First-principles data

[PET-MAD-S 1.6 (machine-learned potential)] Ga5As4Sb (I-4, no. 82), Zn_Ga center (next to 4 As), 1 in 20: substitution energy = 0.27 eV
[GGA-PBEsol] LaY2Pd9 (P4/mmm, no. 123), Cu_Pd center (site 2 of 4), 1 in 18: substitution energy = 0.49 eV
[GGA-PBEsol] Zr3N2S (P63/mmc), Br substituting for S, 1 in 6: substitution energy = 2.13 eV
[GGA-PBEsol] In5Al2As4Sb3 (Cm), Zn substituting for Al (next to 3 As and 1 Sb), 1 in 6: substitution energy = 0.47 eV
[GGA-PBEsol] FePt2Ni (P4mm, no. 99), Mn_Fe center, 1 in 8: substitution energy = 0.04 eV
[r²SCAN] LaPdBi2 (C2/m, no. 12), Sn_Bi center (4-fold site), 1 in 16: substitution energy = -0.18 eV
[r²SCAN] D024 TiPd3 (P63/mmc, no. 194), In_Pd center (site 2 of 2), 1 in 36: substitution energy = 0.71 eV
[GGA-PBEsol] Mg2In9Ga (P4/mmm, no. 123), Cd_Mg center, 1 in 4: substitution energy = 0.38 eV
[BEEF-vdW] YB2C (Pbam, no. 55), S_B center (next to 1 B and 2 C), 1 in 16 (remark: doubtful: it includes the strain energy of another functional's geometry): substitution energy = 2.66 eV
[GGA-PBEsol] Mg3CdTe4 (P-4m2, no. 115), Se_Te center (next to 2 Cd and 2 Mg), 1 in 16: substitution energy = -0.50 eV
[r²SCAN+SOC] Co2PdSi2 (P4/mbm, no. 127), Ge_Si center, 1 in 12 (remark: doubtful: it includes the strain energy of another functional's geometry): substitution energy = 0.93 eV
[SevenNet-l3i5+D3(BJ) (machine-learned potential)] Mg3CdSe4 (P-43m, no. 215), Zn_Cd center, 1 in 8: substitution energy = -0.17 eV
[r²SCAN] Y2RhSi3 (P63/mmc, no. 194), Lu_Y center (next to 12 Si), 1 in 8: substitution energy = 0.33 eV
[SevenNet-l3i5 (machine-learned potential)] Hf3SnO8 (P2, no. 3), Bi_Hf center (site 1 of 3), 1 in 6: substitution energy = 8.00 eV
[GGA-PBEsol] Si4Ge3Sn (Cmm2, no. 35), B_Si center (next to 1 Ge, 2 Si and 1 Sn), 1 in 16 (remark: doubtful): substitution energy = 0.60 eV
[r²SCAN+rVV10] Ge5Te6 (C2/m, no. 12), Sb_Ge center (site 2 of 3), 1 in 15: substitution energy = -0.19 eV